DFT results

Compound, Symmetry, System, Theory, Remark, Result
Al4BAs5, Cm, -, PBE0, -, calculated widest gap near the Fermi level 1.842 eV; calculated gap between filled and empty levels 1.842 eV
Be2YN2Br, P-6m2, "(11-20) surface plane, 9.4 Å thick layer", DFT-PBEsol, "doubtful: the cells may differ in a second way, such as a distortion that only some of them made, so their differences needn't come from the stated change", ionization potential 3.8 eV
Hf2VCN2, Imm2, "(010) surface plane, 6.6 Å thick layer", DFT-PBEsol, -, work function 3.1 eV
CrPSe4, C2/m, "two-dimensional structure, 1 monolayer", DFT-HSE06, -, largest spin moment on one atom 3.148 μB
AgCuAl2, P2/m, "Ge substituting for Al (next to 2 Ag, 6 Al and 4 Cu), under +2.4% of biaxial strain in the (001) plane (on the ordered crystal's own axes), 12.5% Ge", PBE+D3(BJ), -, density of states within about 0.4 eV of the Fermi level 0.342 states/eV per atom
Sc2Se2Te, R3m, "two-dimensional structure, 2 ML", rev-vdW-DF2, doubtful, electron affinity 5.3 eV
SiSn, R-3m, "Sb_Si defect, on 1 of 14 sublattice sites", DFT-PBEsol, -, substitution energy 0.1 eV
Li6Sb2Se5S, P1, -, DFT-PBE, -, volume 23 Å³ per atom